Computed values

Within DFT (r2SCAN), the (111) surface of Sc3InO6 in Ia-3 is found to have a surface energy γ of 1.09 J m⁻². orthorhombic SiO2 in Ama2, no. 40 was studied in DFT (r2SCAN), where its high-frequency relative permittivity equals 2.11, its wavenumber of the lowest optical phonon at the Γ point equals -25 cm^-1 and its highest Γ-point phonon frequency including LO–TO splitting equals 1269 cm^-1. When SiO2 (amorphous) is measured, the electronic permittivity is 2.1. rhombohedral SrThP2 in R-3m, no. 166 was studied in DD-RSH-CAM with spin-orbit coupling, where its calculated band gap equals 0.71 eV. cubic CrCd3Al28Sb32 in P-43m, no. 215 was studied in r2SCAN+rVV10, where its formation energy from the elements equals -0.17 eV atom⁻¹. Zn2SiO4-III in Pnma was studied in DFT (r2SCAN), where its lattice thermal conductivity along the most conductive direction at 300 K (BTE, r2SCAN) equals 12.71 W m⁻¹ K⁻¹ and its r2SCAN isotope effect P = (κ_pure − κ_nat)/κ_nat on the lattice thermal conductivity at 300 K equals 2.9 %. Within r2SCAN with the coupling to phonons, orthorhombic V3BN in Cmcm, no. 63 (spin-orbit: if heavy) is found to have a Sommerfeld coefficient γ (r2SCAN, SOC-corrected where applicable) of 8.16 mJ/(mol K²). BaCa2Cd6P6 in P-31m was studied in r2SCAN, over all directions, where its effective mass of electrons equals 0.15 m₀. Within DFT (r2SCAN), orthorhombic TlInO2 in Ima2, no. 46 is found to have a crystal density of 7.85 g/cm3, an energy above the convex hull of competing phases of 122 meV per atom and an atomisation energy per atom of 3.83 eV atom⁻¹. Within the Boltzmann equation for a metal (on r2SCAN's electron-phonon coupling, with PBEsol's spin-orbit correction), LiMg3PtAg3 in R-3m (spin-orbit: if heavy) is found to have a resistivity due to phonon scattering at 300 K, calculated with the r2SCAN functional and any correction for spin-orbit interaction of 10.86 μΩ cm, a phonon-limited resistivity at 300 K along the most conductive direction (r2SCAN, with any spin-orbit correction) of 10.50 μΩ cm, a r2SCAN electrical resistivity anisotropy ratio (max/min, including any SOC correction) of 1.11, an electronic mean free path ℓ at T = 300 K from r²SCAN, with any spin–orbit coupling correction included of 10.7 nm, a Drude transport lifetime τ_tr at T = 300 K of 9.9 fs and a r2SCAN square-wire resistivity ρ (w = 8 nm, T = 300 K, any SOC correction included) of 23.4 μΩ cm. Within Boltzmann equation in the hybrid HSE06, tetragonal Cd2PI in I-42d, no. 122 (temperature: 300) is found to have an orientation-averaged phonon thermal conductivity at 300 K calculated with the HSE06 hybrid functional of 0.56 W m⁻¹ K⁻¹, a κ_L along the lowest-κ direction at 300 K (HSE06, BTE) of 0.52 W m⁻¹ K⁻¹, a max/min LTC anisotropy at 300 K (DFT-HSE06 + BTE) of 1.19, a mean ratio of phonon linewidth to phonon frequency at 300 K from the Boltzmann equation with HSE06 force constants of 7.01 % and an off-diagonal fraction κ_OD/κ_L at 300 K from phonon Boltzmann transport at the HSE06 level of 23.62 %. Within DFT (r2SCAN), orthorhombic LuNi2Cu2Be in Cmmm, no. 65 is found to have a ρ(300 K) for 8 nm × 8 nm wire from r2SCAN of 16.4 μΩ cm. Within DFT (r2SCAN), tetragonal MoFe2Si5 in P-4n2, no. 118 is found to have a crystal density of 5.71 g/cm3, an energy above the convex hull of competing phases of 167 meV per atom and an atomisation energy per atom of 4.97 eV atom⁻¹. Within DFT (r2SCAN), orthorhombic BiAuO3 in Pbcm, no. 57 is found to have a shear modulus of 36 GPa and a Young's modulus of elasticity of 95 GPa. Within r2SCAN+rVV10, triclinic Cs3InSb2 in P-1, no. 2 is found to have a crystal density of 4.79 g/cm3, an energy above the convex hull of competing phases of -6 meV per atom and an atomisation energy per atom of 2.37 eV atom⁻¹. Within r2SCAN+rVV10, trigonal AgBiSnSe3 in P3m1, no. 156 is found to have a mean atomic volume of 25.4 A^3/atom. Within DFT (r2SCAN), orthorhombic WCoPt in Imm2, no. 44 is found to have a formation energy from the elements of -0.08 eV atom⁻¹. orthorhombic Ba2TiO4 in Fmm2, no. 42 was studied in r2SCAN, of the electrons alone, at long wavelengths, where its optical anisotropy Δn equals 0.036 and its optical refractive index equals 2.152. Experiment gives Ba2TiO4 (P21/c) a refractive index of 1.891 (at 589 nm, least principal value). Within hybrid DFT (HSE06), tetragonal CaMnGe in P4/nmm, no. 129 is found to have a calculated band gap of 0.45 eV. Within r2SCAN+U+rVV10, tetragonal Cu(BF4)F in P4/n, no. 85 is found to have a formation energy from the elements of -2.55 eV atom⁻¹. tetragonal TiW6Re3 in P4/mmm, no. 123 was studied in DFT (r2SCAN), where its formation energy from the elements equals -0.13 eV atom⁻¹. The (001) surface of ScTa2C3 in Immm was studied in DFT (r2SCAN), where its work function equals 3.51 eV. W3MoReC5 in Pm was studied in DFT (r2SCAN), where its crystal density equals 14.42 g/cm3, its energy above the convex hull of competing phases equals 10 meV per atom, its atomisation energy per atom equals 7.66 eV atom⁻¹ and its DOS at the Fermi level equals 0.15 per eV per atom. CaGeN2 in R-3m was studied in r2SCAN+rVV10, where its magnetic moment per atom equals 0.00 μB/atom. Within hybrid DFT (HSE06), CuInS2 in P3m1 is found to have a calculated minimum vertical gap between the valence and conduction bands of 1.61 eV. As measured, CuInS2 (I-42d) has a band gap of 1.55 eV (bulk). The (100) surface of BeCr2S4 in Fd-3m was studied in DFT (r2SCAN) (remark: may be polar), where its surface energy γ equals 0.97 J m⁻². Within DFT (r2SCAN), a (101)-oriented orthorhombic CaLaAgSeS2 surface in Pnma, no. 62 is found to have a surface energy γ of 0.56 J m⁻². Within r2SCAN+D4, trigonal Ta3NbTe8 in P-3m1, no. 164 (remark: the magnetic order is undecided) is found to have a largest atomic magnetic moment of 0.19 μB, a magnetisation μ_0M of 0.01 T, an absolute value of the spin polarization at E_F of 0.00 % and a FM stabilisation energy against the most favourable competing order of 0.0 meV per magnetic atom. FeF4 in C2/c was studied in r2SCAN+U, where its mean atomic volume equals 12.4 A^3/atom. orthorhombic Y3Se2S in Immm, no. 71 was studied in DFT-PBEsol, where its intrinsic resistivity at 300 K equals 29.7 μΩ cm. HfGe3O8 in C2/m was studied in G0W0@r2SCAN (with r2SCAN's spin-orbit coupling added), where its calculated direct QP gap (G₀W₀+SOC) equals 4.56 eV and its calculated E_g,dir − E_g (G0W0+SOC) equals 0.00 eV. Ba2ZnSbO6 in Fm-3m was studied in r2SCAN+rVV10, where its mean atomic volume equals 13.6 A^3/atom. tetragonal KN3 was studied in DFT (r2SCAN), where its shear modulus equals 14 GPa and its Young's modulus of elasticity equals 35 GPa.